Computed values

[r²SCAN] Y4RuSn in C2/c: intraband plasma frequency = 1.83 eV, √⟨v_F²⟩ = 2.18 ×10⁵ m/s, product of resistivity and mean free path = 34.4 ×10⁻¹⁶ Ω m², lowest Drude plasma frequency = 1.40 eV, largest intraband plasma frequency = 2.30 eV, product of bulk resistivity and mean free path (ρ_0λ) along the optimal axis = 22.4 ×10⁻¹⁶ Ω m²
[r²SCAN] TiCuAg in P4/nmm: average Bader volume of Ti = 12.7 Å3, average Bader volume of Cu = 15.3 Å3, average Bader volume of Ag = 17.2 Å3
[r2SCAN+rVV10] C7H9Cl3GaN in P-1: minimum H–C interatomic distance = 1.08 angstrom, minimum N–C interatomic distance = 1.34 angstrom, distance between nearest carbon atoms = 1.39 angstrom, minimum N–Ga interatomic distance = 1.96 angstrom, minimum Ga–Cl interatomic distance = 2.16 angstrom
[r²SCAN] La2Pd3ZnSi4 in P-4m2: K_0 = 121 GPa
[r²SCAN] LaGaAl3 in I4mm: 11 component of the elastic stiffness tensor in Voigt notation = 105 GPa, 12 component of the elastic stiffness tensor in Voigt notation = 58.7 GPa, 13 component of the elastic stiffness tensor in Voigt notation = 58.8 GPa, 33 component of the elastic stiffness tensor in Voigt notation = 120 GPa, 44 component of the elastic stiffness tensor in Voigt notation = 38.3 GPa, 66 component of the elastic stiffness tensor in Voigt notation = 50.8 GPa
[r²SCAN] CuMg14ZnO16 in Pmmm: electron effective mass m* = 3.60 m0
[r²SCAN] Ba3Sr2Pd2 in C2/m: E_form = -0.4 eV/atom
[r2SCAN+rVV10] C26H28O2S4 in P-1: electron DOS mass m_de = 2.2 m0, 300 K effective density of conduction-band states N_C = 8.1e+19 cm^-3, energy difference between the first and second conduction bands = 1.77 eV, effective mass of a hole (m*_h) = 1.5 m0, density-of-states mass m_d* for holes = 3.1 m0, valence band effective density of states N_v at room temperature = 1.4e+20 cm^-3